| Crystal | Symmetry | Method | Remark | Result |
|---|---|---|---|---|
| Ag2AlGaS6Zn2 | P1 | r²SCAN | - | computed Eg (direct) 1.592 eV |
| HfO6Pb2Sn | P4/mmm | TASK | - | E_onset (α = 10 μm⁻¹) 4.849 eV; reflectance at 589 nm 14.42 %; refractive index at 589 nm 2.224; k at 589 nm 0.000; refractive index at 193 nm 2.208; k at 193 nm 1.345 |
| InMg2O6V | R3 | GGA-PBEsol | without LO-TO splitting | highest phonon wavenumber at q = 0 (without LO–TO splitting) 731 cm^-1 |
| AlLaS3 | R-3c | optB88-vdW | doubtful: the cells may differ in a second way, such as a distortion that only some of them made, so their differences needn't come from the stated change | computed Eg (direct) 1.412 eV |